Calculated properties

Formula  Space group  Theory  Result
C21H14O2Se  P1  r2SCAN+rVV10  mean Bader charge on carbon atoms 0.05 e; mean Bader charge on hydrogen atoms 0.07 e; mean Bader charge on oxygen atoms -1.19 e; mean Bader charge on selenium atoms 0.33 e
CrNb14Ti  Cmmm  r²SCAN  mean Bader charge on titanium atoms 0.88 e; mean Bader charge on niobium atoms -0.04 e; mean Bader charge on chromium atoms -0.33 e
EuK3Si2O7  P6_3/mmc  r²SCAN  mean Bader charge on potassium atoms 0.85 e; mean Bader charge on europium atoms 2.16 e; mean Bader charge on silicon atoms 3.31 e; mean Bader charge on oxygen atoms -1.62 e
Ga3ZnSr  I4mm  r²SCAN  mean Bader charge on strontium atoms 1.36 e; mean Bader charge on zinc atoms -0.34 e; mean Bader charge on gallium atoms -0.34 e
Nb2ScMgN4  P2/m  r²SCAN  mean Bader charge on magnesium atoms 1.73 e; mean Bader charge on scandium atoms 1.82 e; mean Bader charge on niobium atoms 2.00 e; mean Bader charge on nitrogen atoms -1.89 e
SnRhCa  P4/nmm  r²SCAN  mean Bader charge on calcium atoms 1.36 e; mean Bader charge on rhodium atoms -0.90 e; mean Bader charge on tin atoms -0.46 e
Mo2Tl2O7  P-1  r²SCAN  mean Bader charge on thallium atoms 0.86 e; mean Bader charge on molybdenum atoms 2.74 e; mean Bader charge on oxygen atoms -1.03 e
BiNa4Sb3Te8  R-3m  r2SCAN+rVV10  mean Bader charge on sodium atoms 0.84 e; mean Bader charge on bismuth atoms 0.88 e; mean Bader charge on antimony atoms 0.73 e; mean Bader charge on tellurium atoms -0.80 e
Y3ZrBi5  P63/mcm  r2SCAN+rVV10  mean Bader charge on yttrium atoms 1.62 e; mean Bader charge on zirconium atoms 1.21 e; mean Bader charge on bismuth atoms -1.21 e
Mn2VNb  P4/mmm  r²SCAN  mean Bader charge on niobium atoms 0.49 e; mean Bader charge on vanadium atoms 0.58 e; mean Bader charge on manganese atoms -0.54 e
Os2PbO2Cl6  Immm  r2SCAN+rVV10  mean Bader charge on lead atoms 1.32 e; mean Bader charge on osmium atoms 1.73 e; mean Bader charge on oxygen atoms -0.94 e; mean Bader charge on chlorine atoms -0.48 e
MnFe  Pmma  r²SCAN  mean Bader charge on manganese atoms 0.22 e; mean Bader charge on iron atoms -0.22 e
Ba3SbP  P2_1/c  r2SCAN+rVV10  mean Bader charge on barium atoms 1.25 e; mean Bader charge on antimony atoms -1.86 e; mean Bader charge on phosphorus atoms -1.90 e
aluminium arsenate  Cmcm  r²SCAN  mean Bader charge on aluminum atoms 2.60 e; mean Bader charge on arsenic atoms 2.89 e; mean Bader charge on oxygen atoms -1.37 e
MnAg5Se5  C2/m  r²SCAN  mean Bader charge on silver atoms 0.38 e; mean Bader charge on manganese atoms 1.20 e; mean Bader charge on selenium atoms -0.62 e
IrZnTeO6  P-31c  r²SCAN  mean Bader charge on zinc atoms 1.46 e; mean Bader charge on iridium atoms 1.82 e; mean Bader charge on tellurium atoms 3.28 e; mean Bader charge on oxygen atoms -1.09 e